Computed values

With ωB97M-V//ωB97X-D3(BJ), we obtain for the gas-phase dissociation PCl2(OiPr) → PCl2 + OiPr (remark: not checked against measurements) a bond dissociation energy at 0 K of 3.86 eV. With PBE0-D3(BJ)//ωB97X-D3(BJ), we obtain for the splitting of a free InClBr molecule into neutral InCl and Br fragments (remark: not checked against measurements) a bond dissociation energy at 0 K of 1.48 eV. With ωB97M-V//ωB97X-D3(BJ), we obtain for the splitting of a free InCl₃(PH₃) molecule into neutral InCl₂(PH₃) and Cl fragments (remark: not checked against measurements) a bond dissociation energy at 0 K of 3.93 eV. With B2GP-PLYP-D3(BJ)//ωB97X-D3(BJ), we obtain for the gas-phase dissociation GaMe2(OCH2CF3) → GaMe2 + OCH2CF3 (remark: not checked against measurements) a bond dissociation energy at 0 K of 4.39 eV. Calculations on the splitting of a free YCl₂Br molecule into neutral YCl₂ and Br fragments with r2SCAN-D4//ωB97X-D3(BJ) (remark: not checked against measurements) yield a bond dissociation energy at 0 K of 4.70 eV. Calculations on the splitting of a free SnH₂(NH₂) molecule into neutral SnH(NH₂) and H fragments with CCSD(T)//ωB97X-D3(BJ) (remark: not checked against measurements) yield a bond dissociation energy at 0 K of 1.44 eV. With r2SCAN-D4//ωB97X-D3(BJ), we obtain for the gas-phase dissociation InMe2Br → InMe2 + Br (remark: not checked against measurements) a bond dissociation energy at 0 K of 3.80 eV. With r2SCAN-D4//ωB97X-D3(BJ), we obtain for the dissociation of gaseous AlI into Al and I atoms (remark: not checked against measurements) a bond dissociation energy at 0 K of 3.66 eV.